* t-HfO2 (101) slab in vacuum (P42/nmc, 6 cation layers), planes indexed in a 3.6 Å × 3.6 Å × 5.2 Å cell, no surface passivation, 1 substitutional Ca (Hf site, 2nd cation layer) and 1 vacant O site per 45 Å² cell: r2SCAN+rVV10 (remark: not checked against measurements; the doped film is only metastable) solution energy (taking up rock-salt CaO and giving off monoclinic HfO2) -0.824 eV per Ca, doping-induced change in the vacuum level difference (dopant-side surface minus opposite surface) -0.89 eV